When a shorted capacitor of polar (Pca21) ZrO2 (111) between V(111) electrodes (6 cation planes thick, bcc V strained to fit the film, abrupt single-domain model, polarization counted from cubic fluorite) is calculated with LDA on r2SCAN+rVV10 geometries (remark: not checked against measurements; an electrode reconstructed), the out-of-plane electric field in the film (negative if it opposes the polarization) is 0.9 MV/cm.
When a Sr-on-Ga substitution in luzonite Ga3AlAs4 (atomically ordered alloy) is calculated with r2SCAN, the distance from the Sr atom to its nearest neighbour, As (charge 0) is 2.85 Å, the displacement of the Sr atom from the lattice site (charge 0) is 0.52 Å, the distance from the Sr atom to its nearest neighbour, As (charge -1) is 2.85 Å and the displacement of the Sr atom from the lattice site (charge -1) is 0.59 Å.